DFT results

| formula | symmetry | system | method | remark | result |
|---|---|---|---|---|---|
| gaseous MgH(NEtMe) | - | name: (ethylmethylamido)hydridomagnesium | binary-encounter-Bethe (BEB) theory on Hartree-Fock orbitals with an ωB97M-V threshold | not checked against measurements | total electron-impact ionization cross section at 8 eV 0.131 Å²; total electron-impact ionization cross section at 10 eV 0.616 Å²; total electron-impact ionization cross section at 12 eV 1.32 Å²; total electron-impact ionization cross section at 15 eV 2.84 Å²; total electron-impact ionization cross section at 20 eV 5.92 Å²; total electron-impact ionization cross section at 30 eV 10.2 Å² |
| gas-phase ion-pair formation e⁻ + Ni(CO)3(NMe3) → Ni(CO)2(NMe3)⁻ + CO⁺ + e⁻ | - | - | B2GP-PLYP-D3(BJ)//ωB97X-D3(BJ) | not checked against measurements; the double hybrid and the other functionals disagree; spin-contaminated | thermochemical threshold energy at 0 K 17.66 eV |
| TaNiAs | Pnma | r2SCAN structure, axes b < a < c | PBEsol + Boltzmann transport with a constant mean free path | the same calculation in r2SCAN missed its lab check; a component's sign depends on the scattering that is assumed | ordinary weak-field Hall coefficient at 295 K (negative if electron-like) (field along a) 18.1 ×10⁻¹⁰ m³/C; ordinary weak-field Hall coefficient at 295 K (negative if electron-like) (field along b) 46.7 ×10⁻¹⁰ m³/C; ordinary weak-field Hall coefficient at 295 K (negative if electron-like) (field along c) 0.980 ×10⁻¹⁰ m³/C; ordinary weak-field Hall coefficient at 295 K (negative if electron-like) (averaged over directions) 21.9 ×10⁻¹⁰ m³/C |
| beta-Si3N4 | - | sulfur substitutional on nitrogen (S_N), charge -2, spin 1/2, on the N site with 3 Si at a mean 1.74 Å, about C1 symmetry, nucleus: Si with 4 N at 1.71 to 1.75 Å, 3.04 Å from the atom with the most spin | hybrid DFT (HSE06) | this charge is never the stable one | net spin on the atom (in its Voronoi cell) 0.018 electrons; net s spin on the atom (in its PAW sphere) 0.007 electrons; net p spin on the atom (in its PAW sphere) 0.008 electrons; net d spin on the atom (in its PAW sphere) 0.002 electrons |
| AlN | - | vacancy-beryllium pair (V_Al–Be_Al), net spin 0 μB at charge -2 and 1 μB at charge -3 | DD-r²SCAN | the spin is unsure; may be a broken-symmetry spin state; the pair isn't bound at some charges; such values missed their lab check | relaxation energy (charge -2, from the geometry of charge -3) 0.82 eV; Huang Rhys factor (charge -2, from the geometry of charge -3) 13; effective phonon energy (charge -2, along the -2/-3 configuration coordinate) 55 meV; relaxation energy (charge -3, from the geometry of charge -2) 0.87 eV; Huang Rhys factor (charge -3, from the geometry of charge -2) 13; effective phonon energy (charge -3, along the -2/-3 configuration coordinate) 59 meV |
| RhAl (CsCl prototype) with Al-for-Rh substitution at the asymmetric (3 -4 0)/(2 -11 10) CSL boundary (Σ75, 52.2°) | - | lowest arrangement found, 3.01 antisite atoms per nm² | PBEsol + Landauer transport | the same calculation in r2SCAN missed its lab check on pure metals' clean boundaries; includes any change in the boundary's own structure; may not be converged | specific resistance added to the clean boundary's -0.61 fΩ m² |
| a-InGaZnO4 model prepared by cooling at 270 K/ps | - | O atom (bonded to 3 In and 1 Ga at 1.92 to 2.39 Å), defect-free, quenched sample 1 | HSE06 on r²SCAN geometries | such values missed their lab check; a learned potential made the glass | quadrupole coupling C_Q of ¹⁷O 1.96 MHz |
| thermal ALD of molybdenum films on Mo(110) from MoI4, with SiH4 as the second reactant | - | doses: 10 Pa for 2 s then 100 Pa for 10 s, with 5 s purges | a mean-field microkinetic model on rev-vdW-DF2 (worse than guessing on published processes) | this model missed its lab check; by-products leave only because the model's crowding weakens their binding; self-limited growth, with solid Mo5Si3 favoured | net Mo growth per cycle (200 °C) 11 atoms/nm² |